DFT results

Formula, System, Functional, Remark, BE(Co 2p3/2) relative to the Fermi edge with single-line experimental calibration [eV]
"bare CoSi2(111), ending in a Si-Co-Si trilayer", "surface Co atom (bonded to 7 Si, and to I of the adsorbate; 0.5 Å below the adsorbate-free surface's top heavy atom; one of 2 alike) beside intact adsorbed TiI4, coverage 0.91 per nm²", RPBE ΔSCF on r²SCAN+rVV10 geometries, "its lab check passed, but had no case like this; partly dissociated, with a bond stretched by over 18%; its calibration, in a metal, may not carry over; at best metastable, as a reacted form is lower", 778.38